{"compound": "SnCaSr", "space_group": "Pnma", "method": "HSE06+SOC", "a-axis Seebeck coefficient αa (undoped, T = 300 K) [μV K⁻¹]": 792, "a-axis Seebeck coefficient αa (undoped, T = 600 K) [μV K⁻¹]": 375, "a-axis Seebeck coefficient αa (undoped, T = 900 K) [μV K⁻¹]": 200, "Seebeck coefficient along b at zero doping and T = 300 K [μV K⁻¹]": -1067, "Seebeck coefficient along b at zero doping and T = 600 K [μV K⁻¹]": -582, "Seebeck coefficient along b at zero doping and T = 900 K [μV K⁻¹]": -414}
{"compound": "CrP2O8", "space_group": "C2/c", "system": "absolute temperature 600 K", "method": "r²SCAN", "phonon frequency below which 50% of the heat is carried [1/cm]": 91, "phonon frequency below which 90% of the heat is carried [1/cm]": 299}
{"compound": "CrPdO4", "space_group": "Cmmm", "method": "r²SCAN", "remark": "without LO-TO splitting", "maximum zone-center phonon frequency (no LO-TO splitting) [1/cm]": 727}
{"compound": "paralstonite BaCaC2O6", "system": "absolute temperature 300 K", "method": "r²SCAN", "phonon frequency below which 50% of the heat is carried [1/cm]": 49, "phonon frequency below which 90% of the heat is carried [1/cm]": 135}
{"compound": "Bi10O24Se3", "space_group": "C2", "method": "r²SCAN", "first-neighbor distance r(Se–O) [Å]": 1.65, "first-neighbor distance r(Bi–O) [Å]": 2.08}
{"compound": "TlHoS2", "space_group": "R-3m", "method": "r2SCAN+rVV10", "mass-specific isochoric heat capacity at 298 K [kJ/(kg K)]": 0.218}
{"compound": "delta′-SrSiO3", "method": "HSE", "high-frequency dielectric constant": 2.76, "refractive index n": 1.66, "refractive index anisotropy (Δn)": 0.005, "sub-bandgap reflectance": 0.062, "electronic part of the polarisability (αel) [Å³ per formula unit]": 6.02, "lab value": "SrSiO3 (monoclinic): refractive index = 1.637 (at 589 nm, larger of two listed indices)"}
{"compound": "NbScO4", "space_group": "I4_1/a", "method": "r²SCAN", "frequency of the most intense IR-active phonon [1/cm]": 610, "integrated molar absorption coefficient of the strongest IR band [km/mol]": 2819, "sum of infrared (IR) band intensities [km/mol]": 7943, "highest LO frequency of the IR-active modes [1/cm]": 831}
{"compound": "scheelite-type CrSrO4", "method": "r²SCAN", "mass-specific isochoric heat capacity at 298 K [kJ/(kg K)]": 0.543}
{"compound": "Zn5Ca", "space_group": "P6/mmm", "method": "r²SCAN", "mean phonon frequency ⟨ω⟩ for Ca atoms [1/cm]": 166, "mean phonon frequency ⟨ω⟩ for Zn atoms [1/cm]": 133}
{"compound": "IrRuF6", "space_group": "P312", "method": "r²SCAN", "mass-specific isochoric heat capacity at 298 K [kJ/(kg K)]": 0.393}
{"compound": "InPd5As", "space_group": "P4/mmm", "system": "p-type carriers", "method": "r2SCAN+SOC", "remark": "The undoped crystal's own electrons and holes change the coefficient by 10 μV/K or more up to 10²⁰ per cm³ at 300 K, up to 10²¹ at 600 K and up to 10²¹ at 900 K, and the second set's often at heavier doping and lower temperature too. Those values, of which some even have their sign reversed, hang on the overlap, and on giving electrons and holes the same relaxation time. r2SCAN can close a real gap", "Seebeck coefficient at room temperature and a carrier concentration of 1e+18 cm⁻³ [μV K⁻¹]": -2, "Seebeck coefficient at room temperature and a carrier concentration of 1e+19 cm⁻³ [μV K⁻¹]": -1, "Seebeck coefficient at room temperature and a carrier concentration of 1e+20 cm⁻³ [μV K⁻¹]": -1, "Seebeck coefficient at room temperature and a carrier concentration of 1e+21 cm⁻³ [μV K⁻¹]": 4}
{"compound": "ReCl3", "space_group": "R-3m", "method": "r2SCAN+rVV10", "mean phonon frequency ⟨ω⟩ for Re atoms [1/cm]": 180, "mean phonon frequency ⟨ω⟩ for Cl atoms [1/cm]": 217}
{"compound": "ZnBaP2O7", "space_group": "P-1", "method": "r²SCAN", "remark": "without LO-TO splitting", "maximum zone-center phonon frequency (no LO-TO splitting) [1/cm]": 1221}
{"compound": "Ho2Sn2O7", "space_group": "Fd-3m", "method": "r²SCAN", "phonon contribution to the Helmholtz free energy (T = 50 K) [meV per atom]": 64, "phonon contribution to the Helmholtz free energy (T = 100 K) [meV per atom]": 62, "phonon contribution to the Helmholtz free energy (T = 200 K) [meV per atom]": 52, "phonon contribution to the Helmholtz free energy (T = 298 K) [meV per atom]": 34, "phonon contribution to the Helmholtz free energy (T = 600 K) [meV per atom]": -57, "phonon contribution to the Helmholtz free energy (T = 1000 K) [meV per atom]": -233}
{"compound": "BiScTe3", "space_group": "R3m", "system": "at 300 K", "method": "r2SCAN+rVV10", "frequency below which phonons contribute 50% of κL in 100 nm grains [1/cm]": 41, "frequency below which phonons contribute 90% of κL in 100 nm grains [1/cm]": 77}
{"compound": "Ga3SiCN3", "space_group": "Pm", "method": "r²SCAN", "remark": "signs depend on the cell's orientation", "electronic contribution to the Pockels coefficient r23 [pm/V]": -0.39, "electronic contribution to the Pockels coefficient r42 [pm/V]": -0.39, "electronic contribution to the Pockels coefficient r62 [pm/V]": 0.56, "electronic contribution to the Pockels coefficient r11 [pm/V]": -0.58, "electronic contribution to the Pockels coefficient r53 [pm/V]": 0.45, "electronic contribution to the Pockels coefficient r21 [pm/V]": 0.58}
{"compound": "Sr3BO3P", "space_group": "P6_3/mmc", "system": "conduction-band electrons", "method": "HSE06+SOC", "Seebeck coefficient at room temperature and a carrier concentration of 1e+18 cm⁻³ [μV K⁻¹]": -350, "Seebeck coefficient at room temperature and a carrier concentration of 1e+19 cm⁻³ [μV K⁻¹]": -167, "Seebeck coefficient at room temperature and a carrier concentration of 1e+20 cm⁻³ [μV K⁻¹]": -57, "Seebeck coefficient at room temperature and a carrier concentration of 1e+21 cm⁻³ [μV K⁻¹]": -59}
{"compound": "yavapaiite-type BaHfP2O8", "method": "r²SCAN", "centre wavenumber of the strongest Raman band [1/cm]": 341, "area percentage of the strongest Raman peak": 17, "Raman efficiency (strongest line) [×10⁻⁹ per cm per sr]": 36, "total Raman scattering efficiency S [×10⁻⁹ per cm per sr]": 210, "mean ε∞": 2.83}
{"compound": "RhScSr3O6", "space_group": "R-3c", "system": "p-type carriers", "method": "r2SCAN+SOC", "Seebeck coefficient at 600 K and a carrier concentration of 1e+18 cm⁻³ [μV K⁻¹]": 781, "Seebeck coefficient at 600 K and a carrier concentration of 1e+19 cm⁻³ [μV K⁻¹]": 583, "Seebeck coefficient at 600 K and a carrier concentration of 1e+20 cm⁻³ [μV K⁻¹]": 386, "Seebeck coefficient at 600 K and a carrier concentration of 1e+21 cm⁻³ [μV K⁻¹]": 193}
{"compound": "ZnYGe", "space_group": "P6_3/mmc", "system": "conduction-band electrons", "method": "r2SCAN+SOC", "remark": "The undoped crystal's own electrons and holes change the coefficient by 10 μV/K or more up to 10²¹ per cm³ at 300 K, up to 10²¹ at 600 K and up to 10²¹ at 900 K, and the second set's often at heavier doping and lower temperature too. Those values hang on the overlap, and on giving electrons and holes the same relaxation time. r2SCAN can close a real gap. HSE06 gives these bands no gap", "Seebeck coefficient at 600 K and a carrier concentration of 1e+18 cm⁻³ [μV K⁻¹]": -13, "Seebeck coefficient at 600 K and a carrier concentration of 1e+19 cm⁻³ [μV K⁻¹]": -13, "Seebeck coefficient at 600 K and a carrier concentration of 1e+20 cm⁻³ [μV K⁻¹]": -13, "Seebeck coefficient at 600 K and a carrier concentration of 1e+21 cm⁻³ [μV K⁻¹]": -10}
{"compound": "orthorhombic FeS2", "system": "absolute temperature 600 K", "method": "r²SCAN", "frequency below which phonons contribute 50% of κL in 100 nm grains [1/cm]": 202, "frequency below which phonons contribute 90% of κL in 100 nm grains [1/cm]": 308}
{"compound": "AgYF4", "space_group": "P4/mmm", "system": "conduction-band electrons", "method": "HSE06+SOC", "Seebeck coefficient at 600 K and a carrier concentration of 1e+18 cm⁻³ [μV K⁻¹]": -512, "Seebeck coefficient at 600 K and a carrier concentration of 1e+19 cm⁻³ [μV K⁻¹]": -316, "Seebeck coefficient at 600 K and a carrier concentration of 1e+20 cm⁻³ [μV K⁻¹]": -138}
{"compound": "wurtz-stannite HgCu2SiS4", "method": "r²SCAN", "11 component of the elastic stiffness tensor in Voigt notation [GPa]": 122, "12 component of the elastic stiffness tensor in Voigt notation [GPa]": 61.6, "13 component of the elastic stiffness tensor in Voigt notation [GPa]": 53.7, "22 component of the elastic stiffness tensor in Voigt notation [GPa]": 115, "23 component of the elastic stiffness tensor in Voigt notation [GPa]": 49.8, "33 component of the elastic stiffness tensor in Voigt notation [GPa]": 154}
{"compound": "Ba6SbP3", "space_group": "P2_1/m", "method": "r2SCAN+rVV10", "phonon contribution to the Helmholtz free energy (T = 50 K) [meV per atom]": 19, "phonon contribution to the Helmholtz free energy (T = 100 K) [meV per atom]": 11, "phonon contribution to the Helmholtz free energy (T = 200 K) [meV per atom]": -19, "phonon contribution to the Helmholtz free energy (T = 298 K) [meV per atom]": -60, "phonon contribution to the Helmholtz free energy (T = 600 K) [meV per atom]": -231, "phonon contribution to the Helmholtz free energy (T = 1000 K) [meV per atom]": -518}
{"compound": "CrPSe2S2", "space_group": "C2/m", "method": "r2SCAN+rVV10", "√⟨u²⟩ per Cartesian component for Cr at 298 K [Å]": 0.095, "√⟨u²⟩ per Cartesian component for P at 298 K [Å]": 0.097, "√⟨u²⟩ per Cartesian component for Se at 298 K [Å]": 0.099, "√⟨u²⟩ per Cartesian component for S at 298 K [Å]": 0.116}
{"compound": "RuSnMnO6", "space_group": "P4_2nm", "method": "PBEsol+U", "high-frequency dielectric constant": 8.92, "ε_ionic": 9.27, "refractive index n": 2.99, "refractive index anisotropy (Δn)": 0.275, "sub-bandgap reflectance": 0.248, "electronic part of the polarisability (αel) [Å³ per formula unit]": 16.6}
{"compound": "InZn2AgS4", "space_group": "I-42m", "system": "absolute temperature 300 K", "method": "r²SCAN", "cubic force at classical thermal amplitudes (% of harmonic)": 22, "percentage contribution of four-phonon processes to the scattering of heat-carrying phonons": 29, "100 × κC/(κP + κC)": 3}
{"compound": "MnPd2O6", "space_group": "P-31m", "method": "r2SCAN+rVV10", "√⟨u²⟩ per Cartesian component for Mn at 298 K [Å]": 0.069, "√⟨u²⟩ per Cartesian component for Pd at 298 K [Å]": 0.065, "√⟨u²⟩ per Cartesian component for O at 298 K [Å]": 0.078}
{"compound": "NbOBr3", "space_group": "P-421m", "method": "r2SCAN and r2SCAN+rVV10", "high-frequency dielectric constant": 4.63, "ε_ionic": 3.13, "refractive index n": 2.15, "refractive index anisotropy (Δn)": 0.018, "sub-bandgap reflectance": 0.134, "electronic part of the polarisability (αel) [Å³ per formula unit]": 17.0}
{"compound": "Ba4In2Te2S5", "space_group": "P4/mbm", "method": "HSE", "high-frequency dielectric constant": 5.68, "refractive index n": 2.38, "refractive index anisotropy (Δn)": 0.102, "sub-bandgap reflectance": 0.167, "electronic part of the polarisability (αel) [Å³ per formula unit]": 56.2}
{"compound": "GaIn3P4", "space_group": "P-43m", "method": "r²SCAN", "CBM shift per unit temperature at room temperature excluding lattice expansion [meV/K]": -0.14, "zero-point renormalization of the conduction band minimum at fixed lattice parameters [meV]": -22, "CBM renormalization at room temperature without thermal expansion [meV]": -53}